DFT results

[HSE06 hybrid DFT] YMoSe3 (space group No. 156), biaxial ε∥ = +3.6%, (0001) plane: computed band gap = 0.00 eV
[PET-OMat-S (machine-learned potential)] Hf2Zr3Ga (space group No. 187): shear modulus (Hill average) = 45.66 GPa, Young's modulus (Hill average) = 118.0 GPa, elastic constant C11 = 153.6 GPa, elastic constant C12 = 66.21 GPa, elastic constant C13 = 57.38 GPa, elastic constant C33 = 185.2 GPa